crystal; space group; system; experiment; functional; remark; surface energy per unit area [J/m²]
(11-20) C3NbTaTi surface; P3m1; 6.2 Å film; -; PBE; doubtful: it includes the strain energy of another functional's geometry; 3.5
SiC; P3m1; (11-20) surface, 4.6 Å film; SiC (hexagonal, P63mc): mean surface energy = 3 J/m²; PET-OMat-S (machine-learned potential); -; 2.5
(10-10) C2GeTa surface; P63mc; 5.6 Å film; -; r2SCAN+rVV10; doubtful: it includes the strain energy of another functional's geometry; 1.9
(1 0 0) theta-Al2Cu surface; -; 12.1 Å film; -; EAM (force field); -; 1.3
(0 1 0) CHf2N surface; C2/m; 4.9 Å film; -; PBE; -; 3.3
(11-20) IrRu surface; P-6m2; 8.2 Å film; -; PBE; -; 3.2
(11-20) AlAs3BIn surface; P3m1; 3.9 Å film; -; WC; doubtful: it includes the strain energy of another functional's geometry; 0.4
purple gold (AuAl2); -; (1 1 0) face, 4.3 Å film; -; PBE; -; 1.1
(0001) 4H hexagonal silver surface; -; 7.3 Å film; Ag (Fm-3m): mean surface energy = 1.14 J/m² (crystal-vapor); WC; doubtful: it includes the strain energy of another functional's geometry; 1.0
CoPtGeSi; Pmc21; (010) surface, 12.1 Å film; -; optB88-vdW; doubtful: it includes the strain energy of another functional's geometry; 1.9
(10-10) Mg2S3Se3SnZn3 surface; P31m; 12.1 Å film; -; LDA; doubtful: it includes the strain energy of another functional's geometry; 0.4
(1 1 0) bcc potassium surface; -; 11.2 Å film; K (bcc, Im-3m): mean surface energy = 0.149 J/m²; r2SCAN; doubtful: it includes the strain energy of another functional's geometry; 0.1
(0 1 0) Sr2PbO4-type cadmium stannate surface; -; 5.0 Å film; -; MACE-MPA-0 (machine-learned potential); -; 0.8
(1 1 0) rock-salt sodium bromide surface; Fm-3m; 8.4 Å film; NaBr (Fm-3m): surface energy = 0.178 J/m² ((001) face, extrapolated to 0 K, cleavage or contact angle); PET-MAD-S 1.6+D3(BJ) (machine-learned potential); -; 0.4
(11-20) CFKO3Sr surface; P-6m2; 7.8 Å film; -; SevenNet-l3i5+D3(BJ) (machine-learned potential); -; 0.6
Hf2CSi; Pmn21; (100) surface, 8.0 Å film; -; PBE; doubtful: it includes the strain energy of another functional's geometry; 2.0
(0 0 1) rock-salt germanium carbide surface; -; 15.2 Å film; -; PET-OMat-S (machine-learned potential); -; 0.7
(0 0 1) MnP-type nickel germanide surface; -; 5.7 Å film; -; LDA; doubtful: it includes the strain energy of another functional's geometry; 1.8
(10-10) hexagonal gallium nitride surface; -; 11.0 Å film; -; PBEsol; -; 1.8
(1 1 0) thortveitite-type magnesium pyroarsenate surface; -; 10.4 Å film; -; PBE; doubtful: the cells may differ in a second way, such as a distortion that only some of them made, so their differences needn't come from the stated change; 0.4
(1 0 0) S2Se3TeZn6 surface; C2; 11.9 Å film; -; PBEsol; -; 0.5
(0 0 1) ordered Hf0.5Ti0.5O2 surface; P-421m; 12.3 Å film; -; SevenNet-l3i5 (machine-learned potential); -; 1.7
(0 1 0) NiPdSi2 surface; Pmn21; 5.4 Å film; -; PET-OMAD-S (machine-learned potential); -; 1.8
(0 1 0) AuCuIn8 surface; C222; 6.0 Å film; -; PET-OMat-S (machine-learned potential); -; 0.3
(0 1 0) AgGaSSe surface; Cc; 8.2 Å film; -; PET-MAD-S 1.6 (machine-learned potential); -; 0.4
AgCu2; P-3m1; (10-10) surface, 7.0 Å film; -; EAM (force field); -; 1.1
MgSiN2 (magnesium silicon nitride); P3m1; (11-20) face, 9.3 Å film; -; PBEsol; -; 0.9
PdNiGe2; Pmn21; (100) surface, 3.5 Å film; -; PBE; doubtful: it includes the strain energy of another functional's geometry; 1.0
Sn2Si3C4Ge; R3m; (11-20) surface, 5.1 Å film; -; r2SCAN; doubtful: it includes the strain energy of another functional's geometry; 1.4
(1 0 0) orthorhombic magnesium germanium nitride surface; Pna21; 8.2 Å film; -; AM05; doubtful: it includes the strain energy of another functional's geometry; 1.7
(0 1 0) HfNZr surface; Cmmm; 7.7 Å film; -; PBE; -; 2.1
RuNiGe2; Pmn21; (010) surface, 17.0 Å film; -; rev-vdW-DF2; doubtful: it includes the strain energy of another functional's geometry; 2.5